First-principles data

Task: estimate the r²SCAN molecular dynamics result for the recoil ejection of SiCl from the surface of Cl/Si(111) with one Cl atop every surface Si atom (kick 50° from the outward normal at a random open azimuth to the group SiCl as a whole, which has 3 Si-Si bonds to the surface and whose Si lies 2.06 Å below the highest atom, 1.15 nm² cell at 0 K) (remark: not checked against measurements).
Answer: estimated asymptotic outward kinetic energy of SiCl for an initial recoil energy of 8.811 eV 0.37 eV, estimated asymptotic outward kinetic energy of SiCl for an initial recoil energy of 9.813 eV 0.73 eV and estimated asymptotic outward kinetic energy of SiCl for an initial recoil energy of 13.84 eV 2.44 eV

Q: What does LAK on r²SCAN geometries give for an O atom (bonded to 1 In, 1 Ga and 1 Zn; 2.89 Å from the defect) at interstitial H (charge +1; as a hydroxyl; nearest metals Ga at 2.3 Å, Ga at 2.4 Å, Zn at 2.6 Å, Zn at 2.6 Å and Ga at 2.9 Å) in non-crystalline InGaZnO4 (remark: such values missed their lab check; a learned potential made the glass)?
A: The oxygen-17 quadrupolar coupling C_Q is 4.46 MHz.

Q: What does HSE06 + one-dimensional multiphonon theory give for Y on Si's site in α-quartz SiO2 (P3221) (net spin 2 μB at charge +1 and 1 μB at charge 0) (remark: it has rearranged away from the named sites; the same atoms are lower as another defect; the carrier changes its orbital on the way; from an extrapolated curve; other routes probably dominate; such values missed their lab check badly, and real capture can be far faster)?
A: The direct nonradiative multiphonon hole capture cross section at room temperature, initial charge state 0 is 1.3e-15 cm², the direct nonradiative multiphonon hole capture cross section at T = 150 K, initial charge state 0 is 1.9e-15 cm², the direct nonradiative multiphonon hole capture cross section at T = 450 K, initial charge state 0 is 1e-15 cm², the nonradiative hole capture coefficient at room temperature, direct multiphonon emission, for a centre initially in charge state 0 is 7.3e-09 cm³/s and the local Arrhenius activation energy of the cross-section for capturing a hole at charge 0, near 300 K is -0.02 eV.

Q: What does HSE give for a near-interface Si dangling bond backed by three O, SiO2 on Si(111) (4.8 angstroms inside the SiO2 (amorphous) from interface 2) (remark: one site in one model)?
A: The net spin moment, q = +1 is 0.00 μB, the nearest-neighbor distance of the Si atom, to O, charge state +1 is 1.546 angstrom and the intrinsic atomic orbital (IAO) partial charge of Si in charge state +1 is 1.91 e.

Q: What does rev-vdW-DF2 give for RuF3 adsorbed on Ru(0001) (remark: some starts fell apart, so it may be short-lived)?
A: The vibrational zero-point energy change accompanying adsorption is 0.05 eV, the net atoms-in-molecules (AIM) charge of the adsorbate is -0.82 e, the adsorption-induced work function shift Δφ for a surface area of 1.02 nm² per adsorbate is 0.88 eV and the highest adsorbate normal-mode frequency (harmonic approximation) is 607 cm^-1.

Task: estimate the ωB97M-V//r²SCAN+rVV10 result for SiHMe3 adsorbed on fluorinated monoclinic HfO2(-111), with 18.3 F per nm² (coverage 0.76 × 10¹⁴ cm⁻², molecular state) (remark: not checked against measurements; the surface is metastable, as it has a lower form; a bond of the surface opens).
Answer: adsorbate binding energy Eb (more negative = stronger binding) -0.84 eV

Task: estimate the r²SCAN on r²SCAN+rVV10 geometries result for a surface Mo atom (bonded to O and 10 Mo, and to C and In of the adsorbate; 1.1 Å below the adsorbate-free surface's top heavy atom) beside reacted InMe3 (split into CH3In (on Mo) and 2 × CH3 (on Mo)) on O(2×1)/Mo(110) with threefold-hollow adsorption at θ_O = 0.5 (coverage = 0.89/nm2) (remark: other products may be lower).
Answer: Bader charge on Mo in the ground state 0.53 e and q_Bader(Mo) with the core hole (hole charge included) 0.06 e